Computed values

sulvanite copper niobium selenide, Re on the Nb site, substitution level 1/4 by r2SCAN meta-GGA -> total magnetic moment per cell 1.999 μ_B, maximum local spin moment 1.250 μ_B
calcite-type aluminium orthoborate, Sn on the Al site, substitution level 1/8 by DFT (PBE) -> total magnetic moment per cell 0.998 μ_B, maximum local spin moment 0.430 μ_B
Cs2Mg2Br3I3 (#187), neutral Mg vacancy defect, supercell of 30 atoms by LAK -> total magnetic moment per cell 2 μ_B, maximum local spin moment 0.335 μ_B
ScSb3Te6 (#8), neutral Te vacancy defect (site 3 of 6), supercell of 30 atoms by PBE+D3(BJ) -> total magnetic moment per cell 0.001 μ_B, maximum local spin moment 0.000 μ_B
Mo2SSe3 (#156), neutral Mo vacancy defect (next to 3 S and 3 Se), supercell of 24 atoms by DFT-LDA -> total magnetic moment per cell 0.000 μ_B, maximum local spin moment 0.000 μ_B
gallium monophosphide (#156), Pb on the Ga site, substitution level 1/18 by MS2 (remark: doubtful: the moment doesn't fit the electron count, so bands are partly filled on this k-mesh) -> total magnetic moment per cell 0.510 μ_B, maximum local spin moment 0.044 μ_B
Zn2SSe (#115), neutral Zn vacancy defect, (001)-oriented, in-plane biaxial strain of -0.8%, supercell size 32 atoms by DFT (PBEsol) (remark: doubtful: the moment doesn't fit the electron count, so bands are partly filled on this k-mesh) -> total magnetic moment per cell 0.759 μ_B, maximum local spin moment 0.124 μ_B
La2ScAlO6 (#148), Cd on the Sc site, substitution level 1/4 by DFT (PBEsol) -> total magnetic moment per cell 1 μ_B, maximum local spin moment 0.088 μ_B
AlCu2GaO4 (P-3m1), neutral Ga vacancy, 32-atom cell by PBE+U -> total magnetic moment per cell 3 μ_B, maximum local spin moment 0.252 μ_B
zinc-blende cadmium(II) selenide (#216), neutral Cd vacancy defect, supercell of 32 atoms by PBE+D4 (remark: doubtful) -> total magnetic moment per cell 0.000 μ_B
trimagnesium diarsenide (#137), neutral As vacancy defect (site 1 of 3), supercell of 40 atoms by DFT (PBEsol) (remark: doubtful: the moment doesn't fit the electron count, so bands are partly filled on this k-mesh) -> total magnetic moment per cell 0.818 μ_B, maximum local spin moment 0.028 μ_B
Y2TaNbO8 (C2), neutral Nb interstitial, 24-atom cell by DFT-LDA -> total magnetic moment per cell 0.994 μ_B, maximum local spin moment 0.200 μ_B
MnAlO3 (P-1), Zn substituting for Mn, 1 in 6 by r2SCAN+rVV10 -> total magnetic moment per cell 3 μ_B, maximum local spin moment 3.252 μ_B
HfTi2VO8 (#6), neutral Hf-on-Ti antisite defect (site 2 of 2), supercell of 24 atoms by r2SCAN+D3(BJ) -> total magnetic moment per cell 2 μ_B, maximum local spin moment 0.794 μ_B
CdZn3S2Se2 (#8), Cu on the Zn site (next to 4 Se), +2.4% biaxial strain in the (11-20) plane (indexed on the ordered cell), 1 in 12 by DFT-LDA (remark: doubtful) -> total magnetic moment per cell 0.109 μ_B, maximum local spin moment 0.035 μ_B
ilmenite-type MnNiO3 (#148), Mg on the Mn site, 12.5% Mg-doped by PBEsol+U (remark: not the ground state) -> total magnetic moment per cell 35 μ_B, maximum local spin moment 3.180 μ_B
MgZnSi2O6 (R3), Sb substituting for Mg, 1 in 4 by DFT (PBEsol) -> total magnetic moment per cell 0.998 μ_B, maximum local spin moment 0.169 μ_B
CdZn3S3Se (#8), P on the S site (site 2 of 6), 8.33% P-doped by PBE+D3(BJ) (remark: doubtful) -> total magnetic moment per cell 0.103 μ_B, maximum local spin moment 0.058 μ_B
rutile magnesium difluoride, Cu on the Mg site, substitution level 1/8 by DFT (PBEsol) -> total magnetic moment per cell 1 μ_B, maximum local spin moment 0.742 μ_B
monoclinic tungstia (#14), vanadium on the W site (site 1 of 2), substitution level 1/8 by r2SCAN meta-GGA (remark: doubtful: the moment doesn't fit the electron count, so bands are partly filled on this k-mesh) -> total magnetic moment per cell 0.554 μ_B, maximum local spin moment 0.103 μ_B
strontium cerium oxide (#156), K on the Sr site, substitution level 1/6 by DFT (PBE) (remark: doubtful) -> total magnetic moment per cell 0.379 μ_B, maximum local spin moment 0.047 μ_B
Cs3RbBr2I2 (#166), neutral I vacancy defect, supercell of 32 atoms by DFT (PBEsol) -> total magnetic moment per cell 0.926 μ_B, maximum local spin moment 0.017 μ_B
InGaN2 (#160), neutral Ga vacancy defect, supercell of 28 atoms by r2SCAN meta-GGA -> total magnetic moment per cell 3 μ_B, maximum local spin moment 0.493 μ_B
YScSi2O7 (C2), N substituting for O (site 4 of 4), 7.14% N by DFT (PBE) -> total magnetic moment per cell 1 μ_B, maximum local spin moment 0.903 μ_B